[DFT-r2SCAN] N at the Σ5 (001) twist grain boundary in fcc Rh, one solute atom per 0.72 nm² (remark: only its sign was checked against measurements): solute-induced change in the work of separation per solute atom in the Rice-Wang model, solute staying where cleavage leaves it (negative = embrittling) = -0.71 eV, change in the Griffith work of interfacial separation due to the solute (solute left at the site where cleavage finds it) = -0.16 J/m^2